First-principles data

According to HSE06 ΔSCF on r2SCAN geometries, a Ga atom (neighbours O at 1.86, 1.87, 1.90 and 1.91 Å; nearest metal Ga at 2.87 Å; 2.28 Å from the defect) at an O vacancy (charge +2; the missing O was bonded to 2 Ga and 1 Zn; nearest metals Ga at 2.0 Å, Ga at 2.3 Å, Zn at 2.5 Å, Ga at 3.1 Å and Ga at 3.4 Å) in amorphous gallium-zinc oxide (2:1 Ga:Zn) (remark: not checked against measurements; a learned potential made the glass; includes a lasting rearrangement of the glass; without the cell's charged background, about 0.2 eV higher per unit of positive charge) has a core-electron binding energy shift ΔCEBE of Ga 2p from the Ga mean in the defect-free film of 0.94 eV.
According to r2SCAN ΔSCF, the nearest metal to an H on metal at an O vacancy holding two H (charge +2) in amorphous indium-gallium oxide (1:5 In:Ga) (remark: not checked against measurements; a learned potential made the glass; without the cell's charged background, about 0.2 eV higher per unit of positive charge; some sites include a lasting rearrangement of the glass) has an avg. ΔBE(Ga 2p) (9 Ga sites, vs. mean Ga BE of the defect-free film) of 0.23 eV, a Ga 2p BE shift vs. the defect-free film's Ga mean (lowest of 9 Ga sites) of -0.09 eV, a Ga 2p core-level binding energy shift relative to the Ga average in the defect-free film (maximum over 9 sites where the atom is Ga) of 0.56 eV, a chemical shift of the Ga 2p binding energy with respect to its average in the defect-free film, averaged over the 4 Ga atoms bound to 3 O and 1 H of 0.35 eV and a chemical shift of the Ga 2p binding energy with respect to its average in the defect-free film, averaged over the 5 Ga atoms bound to 4 O and 1 H of 0.13 eV.
According to PBEsol ΔSCF on r2SCAN geometries, Ca on Ga's site next to a vacancy of O in beta-Ga2O3 [C2/m] (charge +1, on the Ga site with 4 O at 1.84 to 1.87 Å, the O site with 3 Ga at 1.84 to 1.94 Å and the Ga site with 6 O at 1.94 to 2.07 Å, atom: Ga with 5 O at 1.83 to 2.31 Å, part of the defect) (remark: such values missed their lab check, which had only other elements) has a Ga 2p binding energy minus its site-averaged value in the defect-free lattice of 0.91 eV.
At the HSE06 ΔSCF on r2SCAN geometries level, a Ga atom (neighbours O at 1.87, 1.87, 1.87 and 1.99 Å; H at 1.78 Å; nearest metal In at 3.00 Å; 1.78 Å from the defect) at interstitial H (charge -1; as H on metal; nearest metals Ga at 1.8 Å, In at 2.0 Å, In at 2.7 Å, Ga at 3.2 Å and In at 3.4 Å) in amorphous indium-gallium oxide (1:2 In:Ga) (remark: not checked against measurements; a learned potential made the glass; usually not the lowest form at this charge; without the cell's charged background, about 0.2 eV higher per unit of positive charge) shows a core-electron binding energy shift ΔCEBE of Ga 2p from the Ga mean in the defect-free film of -0.13 eV.
At the r2SCAN ΔSCF level, a Ga atom (with a share of the trapped electrons; neighbours O at 1.85, 1.95 and 2.01 Å; nearest metal In at 2.55 Å; 2.34 Å from the defect) at an O vacancy holding one H (charge -1; as H on metal; the missing O was bonded to 2 In, 1 Ga and 1 Zn; nearest metals In at 1.7 Å, Zn at 2.2 Å, Ga at 2.3 Å, In at 3.1 Å and Ga at 3.4 Å) in amorphous indium gallium zinc oxide with an atomic ratio of In:Ga:Zn = 2:3:1 (remark: not checked against measurements; a learned potential made the glass; it may ionize in a larger cell; metals trap two of the electrons, and in HSE06 such forms are almost never as stable as charge +1; without the cell's charged background, about 0.2 eV higher per unit of positive charge) shows a core-electron binding energy shift ΔCEBE of Ga 2p from the Ga mean in the defect-free film of -0.87 eV.
According to r2SCAN ΔSCF on HSE06 geometries, a Ga atom (bonded to 3 N at 1.89 to 1.90 Å; 2.1 Å from the defect's centre; 0.9 Å into the GaN from the interface at the Ga face (0001) of GaN) at an N vacancy with added H (charge +2; 1.4 Å into the GaN from the interface at the Ga face (0001) of GaN) in a stack of Al₀.₂₅Ga₀.₇₅N coherently grown on (0001)-oriented GaN (remark: atoms' shifts narrowly missed their lab check; one small model of the interface; the alloy is an ordered stand-in; the passivant doesn't stay bonded at the defect) has a Ga 2p BE shift vs. the same atom without the defect of 1.32 eV.
According to HSE06 ΔSCF on r2SCAN geometries, a Ga atom (neighbours O at 1.86, 1.86 and 1.88 Å; H at 1.56 Å; nearest metal Ga at 3.04 Å; 1.56 Å from the defect) at an O vacancy with one H 2.8 Å away (charge -1; as H on metal; the missing O was bonded to 2 In and 2 Ga; the metals nearest to the vacant site are In at 1.8 Å, Ga at 1.9 Å, In at 2.2 Å, Ga at 2.5 Å and Ga at 3.6 Å) in amorphous indium-gallium oxide (2:1 In:Ga) (remark: not checked against measurements; a learned potential made the glass; metals trap two of the electrons, and in HSE06 such forms are almost never as stable as charge +1; includes a lasting rearrangement of the glass; without the cell's charged background, about 0.2 eV higher per unit of positive charge) has a core-electron binding energy shift ΔCEBE of Ga 2p from the Ga mean in the defect-free film of -0.41 eV.
According to HSE06 ΔSCF on r2SCAN geometries, a random atom in amorphous indium gallium zinc oxide with an atomic ratio of In:Ga:Zn = 1:1:2 (pristine) (remark: not checked against measurements; a learned potential made the glass) has a mean Ga 2p core-level binding-energy shift over 16 sites (relative to the Ga mean in the defect-free film) of -0.03 eV, an Eb(Ga 2p, lowest of 16 sites) − Eb(Ga 2p, defect-free film mean) of -0.43 eV, a Ga 2p binding energy minus its mean over Ga atoms in the defect-free film, highest of 16 sites of 0.42 eV, a 1σ spread of the Ga 2p core-level binding-energy shift over 16 sites of 0.23 eV, a mean Ga 2p core-level binding-energy shift over the 11 sites bonded to 4 O (relative to the Ga mean in the defect-free film) of -0.07 eV and a mean Ga 2p core-level binding-energy shift over the 5 sites bonded to 5 O (relative to the Ga mean in the defect-free film) of 0.04 eV.
According to HSE06 ΔSCF on r2SCAN geometries, a Ga atom (neighbours O at 1.82, 1.83, 1.90 and 1.97 Å; nearest metal Ga at 2.82 Å; 1.86 Å from the defect) at an O vacancy (charge +2; the missing O was bonded to 1 In and 2 Ga; nearest metals Ga at 1.9 Å, Ga at 2.1 Å, In at 2.1 Å, In at 3.3 Å and Ga at 3.5 Å) in amorphous In-Ga-Zn oxide (In:Ga:Zn = 3:2:1) (remark: not checked against measurements; a learned potential made the glass; includes a lasting rearrangement of the glass; without the cell's charged background, about 0.2 eV higher per unit of positive charge) has a core-electron binding energy shift ΔCEBE of Ga 2p from the Ga mean in the defect-free film of 0.78 eV.